{"compound": "Ti6Ni2N", "space_group": "C2/m", "method": "SevenNet-0 (machine-learned potential)", "volume [Å^3/atom]": 13.7}
{"compound": "Cd₂HgS₂Se", "space_group": "Cmc2₁, no. 36", "method": "DFT-PBEsol", "volume [Å^3/atom]": 26.0}
{"compound": "PbMgAsO₄Cl", "space_group": "C2/c, no. 15", "method": "DFT-PBEsol", "volume [Å^3/atom]": 15.9}
{"compound": "RbLi₂YCl₆", "space_group": "R-3, no. 148", "method": "hybrid DFT (HSE06)", "volume [Å^3/atom]": 29.7}
{"compound": "AgNi₃PdSn", "space_group": "R3m, no. 160", "method": "DFT-PBEsol", "volume [Å^3/atom]": 13.9}
{"compound": "ordered Fe₈In₀.₅Ga₀.₅", "space_group": "C2/m, no. 12", "method": "DFT-PBEsol", "volume [Å^3/atom]": 11.5}
{"compound": "Sr₂Ca₂Sn₃PbTe₈", "space_group": "C2/m, no. 12", "method": "PET-OMAD-S (machine-learned potential)", "volume [Å^3/atom]": 33.1}
{"compound": "Sc₃BiS₆", "space_group": "P2₁/m, no. 11", "method": "PET-OMat-S (machine-learned potential)", "volume [Å^3/atom]": 21.2}
{"compound": "ordered Mn₃Si₀.₂₅Ge₀.₇₅", "space_group": "Pm-3m, no. 221", "method": "DFT-PBEsol", "remark": "doubtful", "volume [Å^3/atom]": 11.2}
{"compound": "Ti₂CoNi₂Si₄", "space_group": "P3m1, no. 156", "method": "SevenNet-0 (machine-learned potential)", "volume [Å^3/atom]": 13.8}
{"compound": "ScPd₄Ga₂Al", "space_group": "R-3m, no. 166", "method": "DFT-PBEsol", "volume [Å^3/atom]": 14.9}
{"compound": "SrCuMnGe₂", "space_group": "I-4m2, no. 119", "method": "PET-OMat-S (machine-learned potential)", "volume [Å^3/atom]": 19.4}